GGA-PBEsol run on Ca6Pd5Ag (010) surface [Cmmm], t_film = 14.9 Å (remark: doubtful) finished: density of states within about 0.2 eV of the Fermi level = 0.337 states/eV per atom